First-principles data

cubic Y2O3 (Ia-3, no. 206), N_O-H_i, charge -1, spin 1/2, about C1 symmetry, nucleus: Y with 6 O at 2.24 to 2.39 Å, 3.78 Å from the atom with the most spin
functional: hybrid DFT (HSE06)
remark: hardly checked against measurements for such a metal; this charge is never the stable one; the orbital term is left out, and may be large; the isotropic part lacks core polarization
isotropic hyperfine constant a of yttrium-89: -25.6 MHz
A_dip(⁸⁹Y) (A∥ = A_iso + 2A_dip): -2.87 MHz

SiBr2I* → SiBr2* + I* on the Si-terminated Mo5Si3(110) surface
functional: rev-vdW-DF2
remark: not checked against measurements
energy of reaction with all species adsorbed separately: -1.03 eV

C replacing O near the interface of an amorphous HfO2 layer on amorphous InGaZnO4, depth in a-InGaZnO4 = 0.9 Å, relative to interface 1
functional: HISS
remark: one site in one model; a metastable level in HSE06; the glass itself may hold the carrier; the same calculation in HSE06 missed its lab check
Et − Ev (-1/-2), a-InGaZnO4: 3.41 eV

the reaction CH3OH* → CH3* + OH* on Ir(211) precovered with 1.6 (MeCp) per nm², 1.82 nm² cell
functional: optB88-vdW//rev-vdW-DF2
remark: not checked against measurements
energy of reaction with all species adsorbed separately: -1.06 eV

slab model of the monoclinic Hf0.5Zr0.5O2 (111) surface (P21/c, free-standing, 6 cation layers), Hf and Zr in alternate planes, bare, doped with 1 Ge for Hf per 49 Å² cell, dopants in the second cation layer
functional: r2SCAN+rVV10
remark: not checked against measurements
energy to incorporate germanium from rutile-structured GeO2 while expelling monoclinic HfO2: 0.720 eV per Ge
doping-induced shift of the dopant-side vacuum level relative to the far-side vacuum level: 0.14 eV

MoP (P-6m2, no. 187), gold diffusing by the vacancy mechanism, substitutional on the P site, paired with a P vacancy, chemical potentials limited by the elemental phases or spontaneous vacancy formation, competing compounds neglected
functional: PBEsol on r2SCAN geometries
remark: the same calculation in r2SCAN missed its lab check; diffusion in real samples may be far faster
diffusion activation energy at the equilibrium vacancy concentration under Mo-rich conditions: 3.37 eV
diffusion activation energy at the equilibrium vacancy concentration under P-rich conditions: 4.90 eV

GaF3(01-12) at its fivefold site, reaction Ga(OH)2* + F* + H2O(g) → Ga(OH)3* + HF(g) at a top Ga atom (originally bonded to 5 F), periodic surface cell, 2.01 nm² in area
functional: rev-vdW-DF2//r2SCAN+rVV10
remark: not checked against measurements
ligand-uptake reaction energy: 0.05 eV

the reaction ScCp2Cl* → Sc(cyclo[CCHCHCHCH])CpCl* + H* on Al/Sc-terminated Al3Sc(111) precovered with 2.5 (Cp) per nm², 2.03 nm² cell
functional: harmonic transition-state theory on rev-vdW-DF2
remark: this method missed its lab check on clean surfaces' barriers; an adsorbed state may be short-lived; the surface itself rearranges; may be too fast, as any rise to the separated fragments isn't counted
log10 of the forward rate coefficient in s⁻¹ at 200 °C: 0.7
log10 of the forward rate coefficient in s⁻¹ at 300 °C: 2.6
log10 of the forward rate coefficient in s⁻¹ at 400 °C: 4.0